DFT results

r2SCAN meta-GGA gives Si at the Cu/rock-salt TaN coincidence interface (Cu(111) ∥ TaN(111), Ta-terminated) (Γ = 1/0.72 atoms/nm², 13:9 interface supercell, twisted by 13.9°, TaN lattice strained -2.3% and -2.3%) (remark: not checked against measurements; an idealized interface, with no sites tried inside the TaN; the partner has distorted; the conductor would break within itself first) an E$_{seg}$,FS (solute, bulk Cu substitutional site to Cu fracture surface, negative if bound) of -0.43 eV.

r2SCAN meta-GGA gives F at the Σ9 (114)[1-10] symmetric tilt grain boundary in fcc Cu (one solute atom per 1.08 nm²) (remark: not checked against measurements) a free-surface segregation energy, ΔE$_{seg}$^FS, relative to substitutional solute in bulk Cu, for the lowest-energy site on either fracture surface (negative = segregation favored) of -2.67 eV.